Calculated properties

| Compound | Space group | System | Theory | Remark | Result |
|---|---|---|---|---|---|
| Y2Sc2BiSe3 | Cmmm, No. 65 | - | vdW-DF-cx | - | formation enthalpy -1.57 eV atom⁻¹ |
| MoAg2 | Immm, No. 71 | - | DFT (PBEsol) | doubtful | total magnetic moment per atom 0.29 μB/atom |
| LiMgPtSb | F-43m, No. 216 | - | HSE06 hybrid DFT | - | bulk elastic modulus 94 GPa |
| In3Ga4P6As | R3m, No. 160 | (0001) plane strained biaxially by +2% | PET-OMAD-S (machine-learned potential) | - | average volume per atom 23.4 Å^3/atom |
| HfPt2Se6 | C2/m, No. 12 | fixed TiPt2Se6 cell | rev-vdW-DF2 | - | reflectivity at 589 nm 45.23 %; refractive index n (λ = 589 nm) 3.822; optical constant k at λ = 589 nm 2.159; refractive index n (λ = 193 nm) 1.931; optical constant k at λ = 193 nm 1.918 |
| Hf2Ti2MoIr3 | I-4m2, No. 119 | +1% biaxial (001) strain at constant perpendicular cell length | r2SCAN meta-GGA | - | average in-plane stress (tensile positive) 4.944 GPa |
| CaCdOS | P6_3mc, No. 186 | - | MACE-MPA-0 (machine-learned potential) | - | elastic tensor component C44 27.63 GPa; VRH Poisson's ratio 0.306; aggregate compressional wave velocity V_P 5.097 km s⁻¹; transverse wave speed c_T in a polycrystalline solid 2.694 km s⁻¹; θ_D^el 330.1 K |
| Sr2ZrSnO6 | C2/m, No. 12 | - | SevenNet-0 (machine-learned potential) | - | bulk elastic modulus 147 GPa |